Task: estimate the r2SCAN result for Li3RhO4 (Cmmm).
Answer: net magnetization 0.00 μ_B/atom

Q: What does TASK give for CdHg<sub>2</sub>Zn<sub>3</sub>S<sub>6</sub> (Pmm2, orthorhombic)?
A: The m<sub>e</sub>* is 0.20 m0.

Q: What does PET-OMAD-S (machine-learned potential) give for In<sub>4</sub>Ga<sub>3</sub>N<sub>3</sub>As<sub>4</sub> (R3m, rhombohedral)?
A: The formation energy is 0.01 eV atom⁻¹.

Task: estimate the r2SCAN+D3(BJ) result for LaCu<sub>2</sub>Zn<sub>2</sub> (I4/mmm, tetragonal).
Answer: volume 17.7 A^3/atom

Q: What does HSE06 give for clausthalite (lead monoselenide) (external pressure of 6 GPa)?
A: The a-axis lattice constant is 5.978 Å, the density is 8.899 g/cc, the mean nearest-neighbour distance is 2.989 Å, the shortest bond length from Pb to its first coordination sphere is 2.989 Å, the distance from Pb to its farthest first-shell neighbor is 2.989 Å and the change in cell volume is -9.129 %.
Experimentally, PbSe (clausthalite, cubic, Fm-3m) at ambient pressure has a density of 8.1 g/cm³ (single crystal). Experimentally, PbSe (cubic, Fm-3m) at ambient pressure has a = 6.125 Å.

Q: What does PBEsol give for Sc<sub>2</sub>CS (R-3m, rhombohedral) (constrained to the Sc<sub>2</sub>NS lattice)?
A: The near-Fermi-level density of states (DOS, window half-width ≈ 0.2 eV) is 0.086 states/eV per atom, the free-carrier plasma energy averaged over all directions is 2.246 eV, the Drude ħω_p (ab-plane component) is 2.356 eV, the product of resistivity and electron mean free path, averaged over directions is 58.33 10⁻¹⁶ Ω m² and the product of resistivity and electron mean free path in the ab plane is 53.90 10⁻¹⁶ Ω m².

Task: estimate the HISS+SOC result for Cd<sub>2</sub>Zn<sub>3</sub>Se<sub>3</sub>Te<sub>2</sub> (R3m, rhombohedral) (-0.5% biaxial strain parallel to (11-20)).
Answer: calculated energy gap 0.97 eV

Task: estimate the PET-OMat-S (machine-learned potential) result for BaSrWMoO<sub>8</sub> (I-4, tetragonal).
Answer: θ<sub>D</sub>^el 284.3 K